Computed values

HSE06-D3(BJ) on r2SCAN+rVV10 geometries predicts that a bilayer of α-In2Se3-type Al2Se3 (fourfold side down) on α-In2Se3-type Al2Se3 (fourfold side up) midway between AcBbA BaAcB and AcBbA CbBaC stacking (sites lettered from the bottom, anions in capitals) (remark: not checked against measurements; sensitive to the layer spacing, which this method didn't relax) has an energy relative to AcBbA BaAcB stacking of 21.21 meV per unit cell.